| Formula | Space group | System | Method | Calculated band gap E_g [eV] |
|---|---|---|---|---|
| SnSi5C2 | Amm2 | - | HSE06 | 0.0 |
| LaTaO4 | Cmc21 | +2% uniaxial strain along [010] | HSE06 | 5.0 |